| Crystal | Symmetry | Functional | Remark | Enthalpy of mixing ΔH_mix from the Cmcm end members ZrGe and HfGe [meV atom⁻¹] |
|---|---|---|---|---|
| Hf3ZrGe4 | Cm | TM | doubtful: it includes the strain energy of another functional's geometry | 0.713 |